Computed values

Ga4PAsSb2 (space group P3m1), on the lattice of In4PAsSb2 / PET-MAD-S 1.6 (machine-learned potential) / VRH shear modulus G 26.57 GPa / E_Hill 57.57 GPa / second-order elastic constant C11 60.32 GPa / second-order elastic constant C12 8.72 GPa / second-order elastic constant C13 0.99 GPa / second-order elastic constant C33 65.35 GPa
O6TiZr2 (space group P-3m1), using the HfZr2O6 cell parameters / r²SCAN / average distance from each atom to its closest neighbor 2.148 Å / mean distance between the titanium site and the 8 closest atoms 2.141 Å